Computed values

Compound; Space group; System; Theory; Remark; Result
cubic aluminum (Al); Fm-3m, No. 225; substitutional Sb (Al site) at the 1/2⟨110⟩ dislocation of edge character, Burgers vector 1/2⟨110⟩, line along ⟨112⟩, glide plane (111), one defect per 9.8 Å of line; PBEsol; -; "distance from Sb to its nearest atom (in the bulk) 2.93 Å; Löwdin charge of Sb (in the bulk) 0.33 e"
H-covered Si(001)-2×1 with unrebonded SB steps; -; "reaction SiHCl3(g) + H* → SiHCl2* + HCl(g) (exchange with a surface group; the two bonds swap partners) at a surface Si atom at a step's edge, 4.73 nm² cell"; transition-state theory on ωB97M-V//r²SCAN+rVV10; not checked against measurements; "log10 of the rate constant of crossing the barrier in s⁻¹ (from the adsorbed state, 800 °C) 0.5; log10 of the rate constant of crossing the barrier in s⁻¹ (from the adsorbed state, 1000 °C) 2.4"
amorphous oxide of In and Zn in the atomic ratio 1:5; -; "O atom (bonded to 1 In and 3 Zn; 3.93 Å from the defect) at an O vacancy (charge +2; the missing O was bonded to 4 Zn; nearest metals Zn at 2.1 Å, Zn at 2.5 Å, Zn at 2.6 Å, Zn at 2.7 Å and Zn at 3.7 Å)"; r2SCAN; "such values missed their lab check; a learned potential made the glass; includes a lasting rearrangement of the glass"; "quadrupole coupling C_Q of ¹⁷O 5.63 MHz; field-gradient asymmetry η 0.28"
elementary step C2H5* + * → C2H4* + H* on W(110); -; -; rev-vdW-DF2; -; "C-H distance in the transition state (breaking bond) 1.52 Å; magnitude of the transition state's imaginary frequency (rigid slab) 996 cm-1; net Bader charge on the adsorbate in the transition state -0.68 e; zero-point correction to the forward barrier -0.13 eV"
elementary step NH3(ads) + Br(ads) → NH2(ads) + HBr(ads) on the Si-terminated (10-12) surface of NbSi2; -; -; optB88-vdW//rev-vdW-DF2; the same calculation in rev-vdW-DF2 missed its lab check; activation barrier from the separately adsorbed reactants 1.36 eV
SiC (polytype 3C, space group F-43m, dopant B, Si-site dopant occupancy 6.25%, concentration 3.0×10²¹ cm⁻³); -; periodic array of neutral dopants, at the undoped r2SCAN lattice, no spin-orbit coupling; TASK on r²SCAN geometries; not checked against measurements; "Fermi level below the valence band edge 0.269 eV; Fermi level below the conduction band edge 2.250 eV"
tetragonal GeSi3; P-4m2, No. 115; Ca(Si) center, an ordered alloy, on the 2g site with 2 Si + 2 Ge neighbours at a mean 2.38 Å; r2SCAN; may be far off, from a poor partition; "Bader charge of the Ca atom (defect charge -1) 1.37 e; Bader charge of the Ca atom (defect charge -2) 1.35 e"
gas-phase reaction HfI4 + Si(OSiH3)3 → HfI3 + SiI(OSiH3)3; -; "second reactant: a molecular model of an E′ centre, which is a threefold Si with an unpaired electron; surface modeled: silica"; ωB97X-D3(BJ); -; "Hirshfeld charge on the Hf in the first product 0.37 e; Si-I distance (new bond in the second product) 2.43 Å; Si-I Mayer bond order (new bond in the second product) 1.07; Hirshfeld charge on the Si at the reaction site in the second product 0.53 e"
wurtzite gallium nitride; -; Ga(N) center, charge 0, spin 1, about C3v symmetry, nucleus: Ga with 3 N at 1.92 to 1.94 Å and 1 Ga at 2.30 Å, 2.3 Å from the atom with the most spin, mean of 3 alike; PBEsol on HSE06 geometries; -; "quadrupole coupling eQVzz/h of ⁶⁹Ga 18.2 MHz; net spin on the atom (in its Voronoi cell) 0.178 electrons"
180° polarization domain wall on the (100) plane of orthorhombic Hf0.5Zr0.5O2 (space group No. 29, Pca2_1); -; with the tetragonal pattern kept and the polar layers shifted by half a cell, cations ordered in planes that alternate along c; HSE06 on r²SCAN+rVV10 geometries; not checked against measurements; "calculated band gap (of a single domain, on the supercell's k-mesh) 5.6 eV; calculated band gap (with the walls, on the supercell's k-mesh) 5.6 eV; valence band edge relative to a single domain's 0.00 eV; conduction band edge relative to a single domain's -0.01 eV"
wurtzite GaN with Be on 8.33% of the cation sites and Si on 8.33% of the cation sites; -; stress-free, one quasi-random Ga40Be4Si4N48 cell, single domain; r²SCAN+rVV10; -; "clamped-ion piezoelectric constant e33 -0.84 C/m²; internal-strain part of the piezoelectric constant e33 1.49 C/m²; clamped-ion elastic constant C33 484 GPa"
amorphous In-Ga-Zn oxide (In:Ga:Zn = 1:1:4); -; "In atom (bonded to 4 O; 3.40 Å from the defect) at an O vacancy holding one H (charge +1; as H on metal; the missing O was bonded to 4 Zn; nearest metals Zn at 1.9 Å, Zn at 2.1 Å, Zn at 2.4 Å, Zn at 2.8 Å and Zn at 2.9 Å)"; LAK on r²SCAN geometries; "such values missed their lab check, which had only other elements; a learned potential made the glass"; quadrupole coupling C_Q of ¹¹⁵In -139 MHz
ligand substitution in water ([VO(O2)(H2O)4]⁺ + H2O2 ⇄ [VO(H2O2)(O2)(H2O)3]⁺ + H2O); -; ligand, in any protonation state: peroxide; r²SCAN-D4/SMD//B3LYP-D4 with no outer waters; not checked against measurements, and ωB97M-V/SMD's mean absolute error on binding constants is 8.1 log units; log10 of the equilibrium constant at 25 °C -4.0
(Sc, H) co-doped rutile TiO2 (1 Ti-site Sc and 1 interstitial H in 16 f.u.); -; lowest arrangement found, stress-free, space group P1, the ideal rutile cell's axes a ≤ b, single domain at 0 K and fixed strain; r²SCAN+rVV10 with PBEsol's Born charges and ε∞; "this method missed its lab check; the rutile cell can't hold a distortion that may lower it; functionals disagree on how polar it is; the cell is polar, so this may be a frozen ferroelectric's response; undoped rutile TiO2 comes out much too soft"; "lowest principal static permittivity 141; middle principal static permittivity 164; highest principal static permittivity 320"
AlAs; F-43m; in tension along [111], other stresses relaxed; r2SCAN; this method missed its lab check; "ideal tensile strength (first peak of the true stress) 15.1 GPa; ratio of the ideal strength to the Young's modulus 0.108"
zinc blende indium phosphide; -; Au(In) center, net spin 3 μB at charge +1 and 2 μB at charge 0; HISS; "the spin is unsure; such values missed their lab check"; "relaxation energy (charge +1, from the geometry of charge 0) 0.17 eV; Huang Rhys factor (charge +1, from the geometry of charge 0) 13; effective phonon energy (charge +1, along the +1/0 configuration coordinate) 11 meV; relaxation energy (charge 0, from the geometry of charge +1) 0.18 eV; Huang Rhys factor (charge 0, from the geometry of charge +1) 13; effective phonon energy (charge 0, along the +1/0 configuration coordinate) 12 meV"
amorphous In-Ga-Zn oxide (In:Ga:Zn = 1:3:6); -; "In atom (neighbours O at 2.04, 2.09, 2.18, 2.18 and 2.42 Å; nearest metal Ga at 3.04 Å; 5.27 Å from the defect) at an O vacancy holding one H (charge 0; as H on metal; the missing O was bonded to 2 In, 1 Ga and 1 Zn; nearest metals In at 1.9 Å, Zn at 2.0 Å, Ga at 2.6 Å, In at 2.6 Å and Zn at 3.0 Å)"; r2SCAN; "a learned potential made the glass; this form is never the stable one in HSE06"; "net s spin on the atom (in its PAW sphere) 0.005 electrons; net p spin on the atom (in its PAW sphere) 0.005 electrons; net d spin on the atom (in its PAW sphere) 0.007 electrons"
Rh lattice-matched in-plane to an W(100) substrate; -; 2 monolayers; r²SCAN+rVV10; the slab's magnetism may be an artefact; "work function 4.59 eV; shortest distance from the first layer to substrate W 2.55 Å; Bader charge per atom of the first layer -0.51 e; magnitude of the top layer's Hirshfeld spin moment per atom 0.53 μB; top layer's d-band centre relative to the Fermi level -1.43 eV"
gas-phase dissociative electron attachment e⁻ + SnH(NMe2)2 → Sn(NMe2)2⁻ + H; -; -; PBE0-D3(BJ)//ωB97X-D3(BJ); not checked against measurements; thermochemical threshold energy at 0 K 0.68 eV
OH-terminated amorphous SiO2 (4.1 OH nm⁻²); -; reaction O-H* + LaCp3 → O-La(C5H5)2* + CpH (LaCp3 = tris(cyclopentadienyl)lanthanum), 1.45 nm² cell; ωB97M-V//r²SCAN+rVV10; "not checked against measurements; one patch of a glass that a learned potential made; the slab has a lower form"; "reaction energy (from the separated reactants to the adsorbed products) -1.72 eV; reaction energy (from the separated reactants to the separated products) -1.01 eV; desorption energy of the gaseous product 0.71 eV"
amorphous indium gallium zinc oxide with an atomic ratio of In:Ga:Zn = 2:1:2; -; "O atom (bonded to 4 In; 2.96 Å from the defect) at interstitial H (charge -1; as a hydroxyl; nearest metals Ga at 2.3 Å, In at 2.4 Å, Zn at 2.7 Å, In at 2.7 Å and Zn at 2.8 Å)"; r2SCAN; "such values missed their lab check; a learned potential made the glass; it may ionize in a larger cell; metals trap two of the electrons, and in HSE06 such forms are almost never as stable as charge +1"; "quadrupole coupling C_Q of ¹⁷O -0.80 MHz; field-gradient asymmetry η 0.56"
rutile TiO2 with 1 Sn for Ti in 8 formula units; -; (101) film clamped to the lattice of SnO2, space group P1, the ideal rutile cell's axes, single domain at 0 K and fixed strain; LDA; "the same calculation in r2SCAN+rVV10 missed its lab check; for one orientation of the dopants; the cell is polar, so this may be a frozen ferroelectric's response; undoped rutile TiO2 comes out much too soft"; "permittivity between fields of ±1 MV/cm (normal to the film) 106; polarization induced by 1 MV/cm (normal to the film, in the stiffer sense) 9.31 μC/cm²; energy density stored at 1 MV/cm (normal to the film, in the stiffer sense) 4.60 J/cm³"
one added water molecule (whole or as two hydroxyls) in amorphous In-Ga oxide (In:Ga = 3:1); -; at a site beside a void where it rests at charge 0 as two hydroxyls, with O bonded to In at 2.17 Å, In at 2.21 Å, In at 2.23 Å, and O bonded to Ga at 1.86 Å, Ga at 2.17 Å, Fermi level at the conduction band minimum, against water vapour; HSE06; "a learned potential made the glass; not checked against measurements, and a related check on crystals missed; without dispersion; one site in one model"; formation energy (charge 0) -0.41 eV
trifluoroacetylacetone (enol) adsorbed on hydroxylated monoclinic HfO2(-111), with 2.3 terminal OH and 2.3 bridging OH per nm²; -; coverage 0.76 per nm², intact; HSE06-D3//r²SCAN+rVV10; "not checked against measurements; at best metastable, as a reacted form is lower in r2SCAN+rVV10"; adsorption energy (negative if bound) -1.44 eV